Simulation summary

Q: What does HSE06 (partly with r²SCAN force constants) + T-matrix and Boltzmann transport give for a Ca-on-Zn substitution (CaZn) in rhombohedral indium gallium zinc oxide (R3m) (ordered model, neutral, 1e20 defects/cm³, 300 K, relaxation-time approximation) (remark: the same calculation in r2SCAN missed its lab check; the real, disordered material conducts heat much less well)?
A: The frequency at which the cumulative κ_L reaches 50% of its total is 1.7 THz and the phonon MFP at 50% thermal conductivity accumulation is 170 nm.

Q: What does r²SCAN ΔSCF on r²SCAN+rVV10 geometries give for a C atom (bonded to H and 2 C, and to Si of the surface) of intact adsorbed pyridine on clean (010) face of orthorhombic NiSi (Pnma, shortest axis b) (coverage 0.89 per nm²) (remark: not checked against measurements; the thin slab distorts; the surface is metastable, as it has a lower form)?
A: The core-level C 1s binding-energy shift (relative to C bonded to H and 2 C in gaseous pyridine, 1.39 and 1.39 Å from its heavy neighbours, after adding the adsorbate-free surface's work function) is -1.19 eV, the initial-state part of the C 1s shift (relative to C bonded to H and 2 C in gaseous pyridine, 1.39 and 1.39 Å from its heavy neighbours, after adding the adsorbate-free surface's work function) is 1.43 eV and the final-state (screening) part of the C 1s shift (relative to C bonded to H and 2 C in gaseous pyridine, 1.39 and 1.39 Å from its heavy neighbours, after adding the adsorbate-free surface's work function) is -2.62 eV.

Q: What does r²SCAN+rVV10 give for the reaction Hf(NMe2)4 → C8H23HfN4* + H* (by C-H scission; Hf(NMe2)4 = tetrakis(dimethylamido)hafnium) at a full inhibitor layer of butanal (bound by butanal → C4H7O* + ½ H2; 5.9 per nm²) on Mo(110) (clean surface) (1.54 nm² cell)?
A: The QTAIM charge of the reacting Mo atom at the transition state is 0.10 e, the QTAIM charge of the reacting C atom at the transition state is 0.49 e and the QTAIM charge of the reacting H atom at the transition state is -0.30 e.

Task: estimate the LAK on r²SCAN geometries result for an O atom (bonded to 2 In and 1 Zn; 2.92 Å from the defect) at interstitial H (charge -1; as a hydroxyl; nearest metals In at 2.5 Å, In at 2.8 Å, In at 2.8 Å, In at 3.1 Å and In at 3.4 Å) in amorphous In-Zn oxide (In:Zn = 2:1) (remark: such values missed their lab check; a learned potential made the glass; metals trap two of the electrons, and in HSE06 such forms are almost never as stable as charge +1; includes a lasting rearrangement of the glass).
Answer: nuclear quadrupole coupling constant C_Q of ¹⁷O 4.77 MHz